- CuAlSnSe4 (I-4), +2% biaxial strain in the (001) plane, other dimensions held: LDA energy relative to the unstrained cell 4.881 meV/atom, mean in-plane stress, positive in tension 1.643 GPa
- Se2S (C2), +2.4% biaxial strain parallel to (010): rev-vdW-DF2 energy relative to the unstrained cell 5.295 meV/atom, mean in-plane stress, positive in tension 1.432 GPa
- moganite (silica) (C2/c), -1.5% biaxial strain parallel to (100): r2SCAN energy relative to the unstrained cell 1.129 meV/atom, mean in-plane stress, positive in tension -1.019 GPa
- Sc2InN3 (Immm), -0.8% biaxial strain parallel to (010): PBEsol energy relative to the unstrained cell 1.959 meV/atom, mean in-plane stress, positive in tension -3.213 GPa
- A-type yttria, +0.8% biaxial strain parallel to (0001): PBEsol energy relative to the unstrained cell 1.413 meV/atom, mean in-plane stress, positive in tension 2.284 GPa
- cubic hafnium(IV) nitride, uniaxial [110] strain of +1.5%: r2SCAN energy relative to the unstrained cell 1.867 meV/atom, uniaxial stress, positive in tension 3.501 GPa
- Cd3ZnS3Te (Pm), +0.5% biaxial strain parallel to (010): PBEsol energy relative to the unstrained cell 0.341 meV/atom, mean in-plane stress, positive in tension 0.431 GPa
- KAgC2 (P4/mmm), -1.5% biaxial strain parallel to (110): r2SCAN+D3(BJ)-ATM energy relative to the unstrained cell 6.116 meV/atom, mean in-plane stress, positive in tension -2.907 GPa
- InGaZnO4 (IGZO) (R3m), +1% biaxial strain parallel to (0001): PBEsol energy relative to the unstrained cell 1.746 meV/atom, mean in-plane stress, positive in tension 2.543 GPa
- In2Si2S3O3 (P1), [001] axis strained by +2%, remaining dimensions unchanged: PBEsol energy relative to the unstrained cell 2.355 meV/atom, uniaxial stress, positive in tension 2.179 GPa
- baddeleyite-type hafnia, uniaxial [001] strain of +1%: PBEsol energy relative to the unstrained cell 0.635 meV/atom, uniaxial stress, positive in tension 2.159 GPa
- Pd2CuSn (I4/mmm), -4.5% biaxial strain in the (010) plane, other dimensions held: MACE-MPA-0 (machine-learned potential) energy relative to the unstrained cell 71.76 meV/atom, mean in-plane stress, positive in tension -18.93 GPa
- MgZn3O4 (P-43m), uniaxial [001] strain of -4.5%: r2SCAN energy relative to the unstrained cell 3.963 meV/atom, uniaxial stress, positive in tension -2.070 GPa
- In4P2AsSb (P3m1), -2% biaxial strain parallel to (0001): GFN1-xTB (tight binding) energy relative to the unstrained cell 6.915 meV/atom, mean in-plane stress, positive in tension -1.864 GPa
- CaAl2O4 (monocalcium aluminate) (P21/m), +1.6% biaxial strain parallel to (001): SevenNet-0 (machine-learned potential) energy relative to the unstrained cell 5.689 meV/atom, mean in-plane stress, positive in tension 5.229 GPa
- C40 vanadium disilicide (P6222), uniaxial [11-20] strain of +1.2%: CHGNet 0.3.0 (machine-learned potential) energy relative to the unstrained cell 0.659 meV/atom, uniaxial stress, positive in tension 1.515 GPa